Formula & Symmetry & System & Theory & Remark & Result \\
\hline
Cr$_{3}$TiO$_{6}$ & R3, #146 & uniaxial [1$\bar{1}$00] strain of -2% & PBEsol & - & density of states within about 0.2 eV of the Fermi level 0.357 states/eV per atom; spin polarisation near the Fermi level -99.80 %; largest spin moment on one atom 2.128 μB; energy relative to the unstrained cell 1.772 meV/atom; uniaxial stress, positive in tension -3.018 GPa \\
PbSnSr$_{2}$O$_{6}$ & P4/mmm, #123 & - & PBE & doubtful & density of states within about 0.2 eV of the Fermi level 0.043 states/eV per atom \\
Ta$_{2}$AsP & Imm2, #44 & -0.8% (100) biaxial strain & PBE & doubtful: the k-mesh, or the interpolation on it, may be too coarse & density of states within about 0.2 eV of the Fermi level 0.125 states/eV per atom \\
TaP & P$\bar{6}$m2, #187 & -1.5% (11$\bar{2}$0) biaxial strain & PBEsol & - & density of states within about 0.2 eV of the Fermi level 0.152 states/eV per atom; mean Fermi velocity 4.352 10⁵ m/s; energy relative to the unstrained cell 9.617 meV/atom; mean in-plane stress, positive in tension -6.340 GPa \\
ZrCrO5 & Pm & on the lattice of ZrMoO5 & PBEsol & doubtful & density of states within about 0.2 eV of the Fermi level 0.197 states/eV per atom \\
Pb2Pd3Ge & R-3m & - & PBEsol & - & density of states within about 0.2 eV of the Fermi level 0.524 states/eV per atom \\
Pd3NiGe4 & Pm & at 10 GPa & WC & - & density of states within about 0.2 eV of the Fermi level 0.258 states/eV per atom \\
NiCoFe$_{2}$ & I$\bar{4}$m2, #119 & uniaxial [110] strain of -2.4% & PBEsol & - & density of states within about 0.2 eV of the Fermi level 0.877 states/eV per atom; mean Fermi velocity 2.918 10⁵ m/s; spin polarisation near the Fermi level -41.78 %; largest spin moment on one atom 2.505 μB; energy relative to the unstrained cell 5.922 meV/atom; uniaxial stress, positive in tension -7.416 GPa \\
CoIr$_{2}$Ru$_{3}$ & C2/m, #12 & +1% biaxial strain in (100), no Poisson relaxation & PBEsol & - & density of states within about 0.2 eV of the Fermi level 1.075 states/eV per atom; spin polarisation near the Fermi level -1.90 %; largest spin moment on one atom 0.743 μB; energy relative to the unstrained cell 6.296 meV/atom; mean in-plane stress, positive in tension 7.692 GPa \\
zinc-blende WN & - & - & WC & - & density of states within about 0.2 eV of the Fermi level 0.916 states/eV per atom; mean Fermi velocity 4.869 10⁵ m/s \\
CuAu$_{2}$Co & C2/m, #12 & - & WC & - & density of states within about 0.2 eV of the Fermi level 0.992 states/eV per atom; mean Fermi velocity 2.672 10⁵ m/s; spin polarisation near the Fermi level -71.60 %; largest spin moment on one atom 1.744 μB \\
hcp Ru & P6$_{3}$/mmc, #194 & - & TPSS & - & density of states within about 0.2 eV of the Fermi level 0.817 states/eV per atom; mean Fermi velocity 6.435 10⁵ m/s \\
C49 ZrSi$_{2}$ & - & -0.5% (001) biaxial strain & PBEsol & - & density of states within about 0.2 eV of the Fermi level 0.214 states/eV per atom; energy relative to the unstrained cell 0.647 meV/atom; mean in-plane stress, positive in tension -1.305 GPa \\
TaSi$_{4}$C$_{3}$Ge$_{2}$ & R3m, #160 & - & GFN1-xTB (tight binding) & - & density of states within about 0.2 eV of the Fermi level 0.429 states/eV per atom \\
AlTa$_{2}$C MAX phase & P6$_{3}$/mmc, #194 & - & r2SCAN & - & density of states within about 0.2 eV of the Fermi level 0.314 states/eV per atom \\
CuNi & P$\bar{6}$m2, #187 & - & r2SCAN & doubtful & density of states within about 0.2 eV of the Fermi level 1.188 states/eV per atom \\
Cr$_{2}$TiZrN$_{4}$ & P2/m, #10 & - & r2SCAN & doubtful & density of states within about 0.2 eV of the Fermi level 0.230 states/eV per atom; spin polarisation near the Fermi level -76.64 %; largest spin moment on one atom 2.520 μB \\
CrReS$_{4}$ & P$\bar{6}$m2, #187 & - & r2SCAN+rVV10 & - & density of states within about 0.2 eV of the Fermi level 0.644 states/eV per atom \\
Ni$_{6}$CoMn & P4/mmm, #123 & - & LDA & - & density of states within about 0.2 eV of the Fermi level 2.211 states/eV per atom; spin polarisation near the Fermi level -2.57 %; largest spin moment on one atom 2.765 μB \\
PtCoGeSi & Pmc21 & -4.5% uniaxial strain along [100] & r2SCAN+rVV10 & - & density of states within about 0.2 eV of the Fermi level 0.281 states/eV per atom \\
CaPb2PSb & P3m1 & on the lattice of CaCd2PSb & PBEsol & - & density of states within about 0.2 eV of the Fermi level 0.339 states/eV per atom; elastic constant C11 71.81 GPa; elastic constant C12 66.11 GPa; elastic constant C13 93.86 GPa; elastic constant C33 57.00 GPa; elastic constant C44 16.18 GPa \\
TiSSe & - & freestanding sheet & PBEsol & - & density of states within about 0.2 eV of the Fermi level 0.269 states/eV per atom; mean in-plane Young's modulus of the sheet 64.69 N/m \\
Ni$_{2}$HfSb & P6$_{3}$/mmc, #194 & - & PBEsol & - & density of states within about 0.2 eV of the Fermi level 0.693 states/eV per atom \\
Sn$_{2}$Ga$_{2}$Pt$_{3}$ & Cm, #8 & - & r2SCAN+rVV10 & - & density of states within about 0.2 eV of the Fermi level 0.384 states/eV per atom \\
ReSSe & P$\bar{6}$m2, #187 & in the WSSe lattice & r2SCAN+rVV10 & - & density of states within about 0.2 eV of the Fermi level 0.680 states/eV per atom; spin polarisation near the Fermi level 31.15 %; largest spin moment on one atom 0.740 μB \\
Al$_{2}$CuTi & P4/mmm, #123 & - & PBE & - & density of states within about 0.2 eV of the Fermi level 0.459 states/eV per atom; mean Fermi velocity 4.567 10⁵ m/s \\
AlInTi$_{6}$C$_{2}$ & P4/mmm, #123 & - & PBE & - & density of states within about 0.2 eV of the Fermi level 0.648 states/eV per atom \\
RuCuBaAs$_{2}$ & I$\bar{4}$m2, #119 & - & r2SCAN & - & density of states within about 0.2 eV of the Fermi level 0.666 states/eV per atom \\
Al$_{2}$Cd$_{4}$AgIr & R3m, #160 & in the IrAgCd$_{4}$In$_{2}$ lattice & PBE & - & density of states within about 0.2 eV of the Fermi level 0.360 states/eV per atom \\
V$_{3}$Ta$_{2}$CN$_{4}$ & P3m1, #156 & in the Ta$_{2}$Nb$_{3}$CN$_{4}$ lattice & r2SCAN & - & density of states within about 0.2 eV of the Fermi level 0.421 states/eV per atom \\
Ru$_{2}$LaKO$_{6}$ & I$\bar{4}$2m, #121 & - & LAK & - & density of states within about 0.2 eV of the Fermi level 0.279 states/eV per atom; spin polarisation near the Fermi level -88.59 %; largest spin moment on one atom 1.427 μB \\
alpha-Ti & P6$_{3}$/mmc, #194 & - & PBEsol & - & density of states within about 0.2 eV of the Fermi level 1.057 states/eV per atom; mean Fermi velocity 2.774 10⁵ m/s \\